Calculated properties

formula, case, theory, remark, result
Si(111) whose top-layer Si atoms each carry one H, "etch step Cl2(g) → Cl (on a further Si) + Cl (on a further Si), with the surface's Si-Si and Si-Si parted, and Si-H formed (the first reaction of Cl2 near the Si-Si back bond of (*Si)2SiCl2; once the site has reacted with 1 HCl), lateral cell area of 1.15 nm²", r2SCAN+rVV10, this method missed its lab check on barriers; another bond may react more easily, "activation energy Ea, referenced to the adsorbed state 0.64 eV; apparent activation barrier relative to the separated reactants 0.39 eV; reverse activation energy 1.40 eV; overall barrier (largest rise from any state to a later one) 0.64 eV"
amorphous WO3, "reaction W-O + NH3 → W-NH2 + H-O of one molecule with one W-O bond, at one 1.69 Å bond picked as typical, with the attacked W bonded to 6 O, and the leaving O to 1 W", r2SCAN on r2SCAN+rVV10 geometries, "barely checked against measurements; a learned potential made the glass; other bonds change too; its cells are open ones, with large voids; probably about 0.2 eV too low, to judge by coupled cluster on molecules; the search is unsure in glasses with a metal; includes the molecule's move from another atom, where it may react more easily; the attacked bond doesn't fully break", E_act with respect to the molecule's most favorable state next to the bond 2.19 eV
"α-quartz SiO2 (0001), 9.7 F/nm²", "etch step (*O)SiF3 + Cl2(g) → *OCl + SiClF3(g) (Cl2 breaking the last Si-O back bond; once the site has reacted with 1 HF), lateral cell area of 1.44 nm²", ωB97M-V//r2SCAN+rVV10 with a CCSD(T) cluster correction, r2SCAN+rVV10 missed its lab check on barriers; a lower path may exist, "activation energy Ea, referenced to the adsorbed state 3.28 eV; apparent activation barrier relative to the separated reactants 3.05 eV; reverse activation energy from the adsorbed products 1.69 eV; overall barrier including desorption (largest rise from any state to a later one) 3.28 eV"
"a-Si3N4 (4.3 F nm⁻², 4.3 NH nm⁻²)", "etch step F2(g) → F (on a further H) + F (on a further N), with the surface's N-H parted, which frees HF (the first reaction of F2 near the Si-N back bond of (*N)3SiF), near the site: one N that starts bonded to Si at 1.74, Si at 1.77 and Si at 1.79 Å, 1.16 nm² cell", r2SCAN+rVV10, "this method missed its lab check on barriers; another bond may react more easily; its edge-sharing tetrahedra may be unusually reactive; no saddle was found; one patch of a glass that a learned potential made; one site of one small amorphous model; the barrier from the intact adsorbed state is unknown; the surface is metastable, as it has a lower form", reaction barrier relative to the initial structure of the pathway 0.00 eV
Cl-covered Ge(001)-2×1, "reaction Sn (second layer) + Ge (top layer) → Sn (top layer) + Ge (second layer) (direct exchange between the top two layers; the two bonded atoms swap places directly, with no adatom or vacancy to help), 2.56 nm² slab cell", RPBE//r2SCAN+rVV10, not checked against measurements; a structure isn't fully relaxed, "ΔE‡ (largest minimum-to-saddle-point energy rise) 1.65 eV; Ea,rev (largest minimum-to-saddle rise) 1.89 eV"
slab of Ge(111) whose top-layer atoms are each capped with one H, "etch step (*Ge)GeHF2 + HF(g) → *GeH + GeHF3(g) (HF breaking the last Ge-Ge back bond), periodic slab with a lateral area of 1.25 nm²", rev-vdW-DF2//r2SCAN+rVV10, r2SCAN+rVV10 missed its lab check on barriers, forward barrier from the adsorbed state 1.74 eV; transition state energy ETS referenced to the free reactants 1.40 eV; reverse activation energy relative to the adsorbed products 1.43 eV
hydroxylated m-ZrO2(-111) (4.5 bridging OH nm⁻²), "reaction O-Zr(OMe)3* + H2O → O-Zr(OH)(OMe)2* + MeOH (co-reactant's ligand exchange; following O-H* + Zr(OMe)4 → O-Zr(OMe)3* + MeOH; the grafted Zr is bonded to two O of the surface), periodic cell with a 1.33 nm² cross section", HSE06-D3(BJ)//r2SCAN+rVV10, r2SCAN+rVV10 missed its lab check on barriers; a higher saddle may lie on the way; the barrier may be largely the molecule's release from another site, forward barrier from the adsorbed state 0.94 eV; transition state energy ETS referenced to the non-interacting reactants -0.16 eV; reverse activation energy relative to the adsorbed products 0.33 eV; overall energy barrier including desorption (largest rise from any state to a subsequent one) 1.25 eV
bare (10-10) surface of wurtzite ZnO, "reaction ZnEt2 → ZnEt* + Et* (dissociative adsorption), 1.34 nm² slab cell", HSE06-D3(BJ)//r2SCAN+rVV10, r2SCAN+rVV10 missed its lab check on barriers; a lower path may exist, Ea (relative to the adsorbed state) 0.06 eV; relative energy of the transition state (zero = separated reactants) -1.74 eV; overall energy barrier (largest rise from any state to a later one) 0.10 eV
"rutile-TiO2(110), adsorbate-free", "reaction SiH3(NiPr2) → SiH3* + NiPr2* (dissociative adsorption), 1.15 nm² slab cell", r2SCAN+rVV10, this method missed its lab check on barriers; sensitive to the slab's thickness, Ea (relative to the adsorbed state) 0.92 eV; relative energy of the transition state (zero = separated reactants) -0.11 eV; reverse activation energy 1.57 eV; overall energy barrier (largest rise from any state to a later one) 0.92 eV
clean NiO(100), "etch step SOCl2(g) → Cl (on 1 Ni) + SOCl (on 2 Ni and 1 O), with the surface's Ni-O parted (SOCl2 breaking its S-Cl bond), lateral cell area of 1.38 nm²", RPBE//r2SCAN+rVV10, not checked against measurements; no Hubbard U; the path starts from an adduct; the saddle covers only a later part of the step; the saddle may be that of another motion, ETS − EIS 0.43 eV; apparent activation barrier relative to the separated reactants -0.29 eV
"AlN(10-10), with one OH on each top Al and one H on each top N", "reaction O-H* + Ti(NMe2)4 → O-Ti(NMe2)3* + HNMe2 (first ligand exchange), 0.93 nm² cell", HSE06-D3(BJ)//r2SCAN+rVV10, r2SCAN+rVV10 missed its lab check on barriers; a lower path may exist, Ea (relative to the adsorbed state) 0.15 eV; relative energy of the transition state (zero = separated reactants) -0.88 eV; overall energy barrier including desorption (largest rise from any state to a later one) 0.15 eV
"hydroxylated α-Al2O3(0001), with 15.3 bridging OH per nm²", "reaction O-H* + Sb(NMe2)3 → O-Sb(NMe2)2* + HNMe2 (first ligand exchange), 1.37 nm² cell", r2SCAN+rVV10, this method missed its lab check on barriers, Ea (relative to the adsorbed state) 0.73 eV; relative energy of the transition state (zero = separated reactants) -0.12 eV; reverse activation energy from the adsorbed products 0.43 eV
otherwise bare InP(110), "reaction CH3* + H* → CH4(g) (recombinative desorption) at two bonded surface atoms (In-CH3 and P-H), 1.47 nm² slab cell", ωB97M-V//r2SCAN+rVV10, r2SCAN+rVV10 missed its lab check on barriers; a higher saddle may lie on the way, activation energy 2.06 eV; reverse activation energy from the adsorbed products 2.31 eV
GaAs(110) clean surface, "reaction PH3(g) → PH2* + H* (dissociative adsorption; PH2 goes to the Ga atom and H to the Sb atom) at two bonded surface atoms (bare Ga and bare Sb), 1.35 nm² slab cell", HSE06-D3(BJ)//r2SCAN+rVV10, r2SCAN+rVV10 missed its lab check on barriers, Ea (relative to the adsorbed state) 1.54 eV; relative energy of the transition state (zero = separated reactants) 0.60 eV; reverse activation energy 0.62 eV
clean (2×2)-reconstructed InAs(111)B surface, "reaction PH3(g) → PH2* + H* (dissociative adsorption) at two atoms of one trimer (bare As and bare As), 1.92 nm² slab cell", HSE06-D3(BJ)//r2SCAN+rVV10, r2SCAN+rVV10 missed its lab check on barriers, Ea (relative to the adsorbed state) 2.35 eV; relative energy of the transition state (zero = separated reactants) 1.89 eV; overall energy barrier (largest rise from any state to a later one) 2.35 eV
"GaN(10-10) terminated by Ga–NH2 and N–H groups (one per surface Ga and N, respectively)", "reaction N-H* + WF6 → N-WF5* + HF (first ligand exchange), periodic cell with a 0.99 nm² cross section", RPBE//r2SCAN+rVV10, r2SCAN+rVV10 missed its lab check on barriers; other bonds change too, forward barrier from the adsorbed state 0.78 eV; transition state energy ETS referenced to the non-interacting reactants 0.72 eV; reverse activation energy relative to the adsorbed products 1.07 eV
ZnF2(110) surface with one added formula unit of ZnF2, "ligand transfer F* + Sn(acac)2 → acac* + SnF(acac), which hands acac to the added Zn atom (originally bonded to 5 F), lateral cell area of 1.65 nm²", ωB97M-V//r2SCAN+rVV10, r2SCAN+rVV10 missed its lab check on barriers; a higher saddle may lie on the way; a lower path may exist; the saddle covers only a later part of the step, ETS − EIS 0.85 eV; apparent activation barrier relative to the separated reactants -1.29 eV
Cl-terminated (-111) surface of monoclinic HfO2 with 9.2 Cl atoms per nm², "ligand transfer Cl* + SiI(CH3)3 → I* + SiCl(CH3)3, which hands I to a top Hf atom (originally bonded to 4 O and 3 Cl), lateral cell area of 1.31 nm²", r2SCAN+rVV10, this method missed its lab check on barriers; a lower path may exist; includes the strain of a crowded layer, "activation energy Ea, referenced to the adsorbed state 2.11 eV; apparent activation barrier relative to the separated reactants 1.69 eV"
bare Ag(111), "reaction TiCl4 → TiCl3* + Cl* (dissociative adsorption), 1.15 nm² cell", rev-vdW-DF2//r2SCAN+rVV10, r2SCAN+rVV10 missed its lab check on barriers; a structure isn't fully relaxed, Ea (relative to the adsorbed state) 0.46 eV; relative energy of the transition state (zero = separated reactants) -0.02 eV; reverse activation energy 0.10 eV; overall energy barrier (largest rise from any state to a later one) 0.46 eV
fivefold-coordinated site on the α-AlF3 (01-12) surface, "ligand transfer F* + SiBr4 → Br* + SiFBr3, which hands Br to a top Al atom (originally bonded to 5 F), lateral cell area of 1.92 nm²", RPBE//r2SCAN+rVV10, r2SCAN+rVV10 missed its lab check on barriers, ETS − EIS 0.86 eV; apparent activation barrier relative to the separated reactants 1.24 eV; reverse activation energy from the adsorbed products 0.04 eV
(100)-oriented Si0.5Ge0.5 with a 2×1 surface whose dimer atoms each carry one Cl, "etch step (*Si)2SiCl2 + Cl2(g) → (*Si)SiCl3 + *SiCl (Cl2 breaking the Si-Si back bond; once the site has reacted with 1 Cl2), reacting Si initially bonded to two Cl (2.04, 2.06 Å) and two Si (2.33, 2.33 Å), breaking the 2.33 Å bond, cell area 1.22 nm²", r2SCAN+rVV10, this method missed its lab check on barriers; a higher saddle may lie on the way; a lower path may exist; includes the strain of a crowded layer; one random arrangement of the alloy, forward barrier from the adsorbed state 0.97 eV; transition state energy ETS referenced to the free reactants 0.76 eV; reverse activation energy 3.49 eV; overall energy barrier (largest rise from any state to a later one) 0.97 eV
As-dimer-terminated (2×2)-GaAs(100) with a single H on every dimer, "etch step *Ga + *AsH + HCl(g) + H2O(g) → *Ga-Cl + *AsH-H + H2O(g) (HCl splitting its H-Cl bond over Ga and AsH, with H2O as the proton's relay), lateral cell area of 1.28 nm²", r2SCAN+rVV10, not checked against measurements, "activation energy Ea, referenced to the adsorbed state 0.85 eV; apparent activation barrier relative to the separated reactants 0.08 eV; reverse activation energy from the adsorbed products 1.13 eV"
"diamond(111), with one H on each top C atom", "etch step (*C)3CH + H2O(g) → (*C)2CH(OH) + *CH (H2O breaking the C-C back bond), 0.88 nm² cell", HSE06-D3(BJ)//r2SCAN+rVV10 with a CCSD(T) cluster correction, r2SCAN+rVV10 missed its lab check on barriers, forward barrier from the adsorbed state 6.73 eV; transition state energy ETS referenced to the free reactants 6.63 eV; reverse activation energy 1.17 eV; overall energy barrier (largest rise from any state to a later one) 6.73 eV
"ZrF4 (β polymorph), (-111) surface", "ligand transfer F* + CCl4 → Cl* + CFCl3, which hands Cl to a top Zr atom (originally bonded to 6 F), lateral cell area of 1.80 nm²", r2SCAN+rVV10, this method missed its lab check on barriers; a lower path may exist; the saddle may be that of another motion, "activation energy Ea, referenced to the adsorbed state 1.30 eV; apparent activation barrier relative to the separated reactants 0.71 eV; reverse activation energy from the adsorbed products 1.17 eV; overall barrier including desorption (largest rise from any state to a later one) 1.30 eV"
hydroxylated rutile SnO2(110) with terminal OH at 4.7 nm⁻² and bridging OH at 4.7 nm⁻², "reaction O-Sn(tBu)(NMe2)2* + H2O → O-Sn(tBu)(NMe2)(OH)* + HNMe2 (co-reactant's ligand exchange; following O-H* + Sn(tBu)(NMe2)3 → O-Sn(tBu)(NMe2)2* + HNMe2; the grafted Sn is bonded to one O of the surface), 1.29 nm² slab cell", HSE06-D3(BJ)//r2SCAN+rVV10, r2SCAN+rVV10 missed its lab check on barriers; a lower path may exist; sensitive to the slab's thickness, Ea (relative to the adsorbed state) 0.67 eV; relative energy of the transition state (zero = separated reactants) 0.00 eV